Computed values

When MgPSbZn$_2$ (P4mm) is calculated with DFT (LDA), the mean density of states in a window of roughly ±0.2 eV centred on E$_F$ is 0.290 states/eV per atom.

When Co$_2$FeNi$_4$Pt (P$\bar{4}$m2) is calculated with RPBE, the cell volume per atom is 12.0 Å^3/atom.